DFT results

formula & space group & theory & result \\
\hline
monoclinic SnSbBS$_4$ & P2$_1$, #4 & r2SCAN+rVV10 shifted to the HSE06 gap & long-wavelength refractive index 2.76; electronic contribution to the dielectric constant 7.62; index of refraction at 589 nm 3.06; static electronic birefringence 0.369; double refraction for 589 nm light 0.545; threshold energy for direct absorption of 1 per micrometer 2.60 eV \\
monoclinic PaIBr$_3$ & C2/m, #12 & r2SCAN+rVV10 shifted to the HSE06 gap & long-wavelength refractive index 1.91; electronic contribution to the dielectric constant 3.63; index of refraction at 589 nm 1.95; static electronic birefringence 0.099; double refraction for 589 nm light 0.111; threshold energy for direct absorption of 1 per micrometer 3.11 eV \\
rhombohedral TlPrS$_2$O$_8$ & R$\bar{3}$, #148 & r2SCAN shifted to the HSE06 gap & long-wavelength refractive index 1.71; electronic contribution to the dielectric constant 2.91; index of refraction at 589 nm 1.73; static electronic birefringence 0.010; double refraction for 589 nm light 0.011; Abbe number V$_d$ 51 \\
triclinic Ag$_2$VO$_6$As & P$\bar{1}$, #2 & r2SCAN shifted to the HSE06 gap & long-wavelength refractive index 2.14; electronic contribution to the dielectric constant 4.60; index of refraction at 589 nm 2.25; static electronic birefringence 0.187; double refraction for 589 nm light 0.227; Abbe number V$_d$ 13 \\
monoclinic C$_8$H$_2$Cl$_2$O$_4$Zn & P2$_1$/c, #14 & r2SCAN+rVV10 shifted to the HSE06 gap & long-wavelength refractive index 1.82; electronic contribution to the dielectric constant 3.31; index of refraction at 589 nm 1.87; static electronic birefringence 0.376; double refraction for 589 nm light 0.439; Abbe number V$_d$ 20 \\
triclinic CsReH$_5$P$_3$O$_{12}$ & P$\bar{1}$, #2 & r2SCAN shifted to the HSE06 gap & long-wavelength refractive index 1.67; electronic contribution to the dielectric constant 2.78; index of refraction at 589 nm 1.69; static electronic birefringence 0.186; double refraction for 589 nm light 0.223; Abbe number V$_d$ 29 \\
orthorhombic ScFeBa$_2$O$_5$ & Cmc2$_1$, #36 & r2SCAN+U shifted to the HSE06 gap & long-wavelength refractive index 1.97; electronic contribution to the dielectric constant 3.88; index of refraction at 589 nm 2.01; static electronic birefringence 0.062; double refraction for 589 nm light 0.069; Abbe number V$_d$ 29 \\
Zn(VO)2(PO4)2 & Fdd2 & r2SCAN+U shifted to the HSE06 gap & long-wavelength refractive index 1.98; electronic contribution to the dielectric constant 3.94; index of refraction at 589 nm 2.04; static electronic birefringence 0.221; double refraction for 589 nm light 0.250; Abbe number V$_d$ 24 \\
orthorhombic MgY$_2$S$_4$ & Cmc2$_1$, #36 & r2SCAN shifted to the HSE06 gap & long-wavelength refractive index 2.41; electronic contribution to the dielectric constant 5.82; index of refraction at 589 nm 2.54; static electronic birefringence 0.065; double refraction for 589 nm light 0.081; threshold energy for direct absorption of 1 per micrometer 3.12 eV \\
tetragonal PdCs$_3$Br$_5$ & P4/mbm, #127 & r2SCAN+rVV10 shifted to the HSE06 gap & long-wavelength refractive index 1.81; electronic contribution to the dielectric constant 3.27; index of refraction at 589 nm 1.87; static electronic birefringence 0.076; double refraction for 589 nm light 0.094; Abbe number V$_d$ 14 \\
RbNi(CN)2Br & I4/mmm & r2SCAN shifted to the HSE06 gap & long-wavelength refractive index 1.77; electronic contribution to the dielectric constant 3.15; index of refraction at 589 nm 1.83; static electronic birefringence 0.042; double refraction for 589 nm light 0.104; Abbe number V$_d$ 18 \\
monoclinic TlLiHPO$_3$ & C2, #5 & r2SCAN+rVV10 shifted to the HSE06 gap & long-wavelength refractive index 1.85; electronic contribution to the dielectric constant 3.44; index of refraction at 589 nm 1.90; static electronic birefringence 0.034; double refraction for 589 nm light 0.042; Abbe number V$_d$ 28 \\